gas-phase dissociative ionization e⁻ + BF3(NHMe2) → BF3⁺ + HNMe2 + 2 e⁻ by B2GP-PLYP-D3(BJ)//ωB97X-D3(BJ) (remark: not checked against measurements) => thermochemical threshold Eth(0 K) 16.63 eV
pristine AlN(10-10), surface Al atom (bonded to 3 N, and to N of the adsorbate; level with the adsorbate-free surface's top heavy atom) beside intact adsorbed HNMe2, at a coverage of 1.08/nm² by HSE06 ΔSCF on r²SCAN+rVV10 geometries (remark: its lab check passed, but had no case like this) => Al 2p3/2 chemical shift referenced to the substrate's own Al 2p3/2 line 0.27 eV
Ti(CH3CH(CH2)CH3)Cl3 adsorbed on Al-terminated Al3Ti(110) by optB88-vdW//rev-vdW-DF2 (remark: the same calculation in rev-vdW-DF2 missed its lab check) => E_form using solid Ti and CH4, HCl and H2 gases as references -3.61 eV
FeSi-type RuSi in P213, interstitial Fe by r²SCAN with HSE06 band edges (remark: an unsure finite-size correction; a lower state may be missing; a charge may not be stable; this method missed its lab check on levels) => no-phonon line energy for electron trapping by the defect in charge state +1 0.39 eV, reorganisation energy λ for electron capture by a centre of charge +1 0.06 eV, luminescence band width at 300 K for capture of an electron by the defect with charge +1 0.14 eV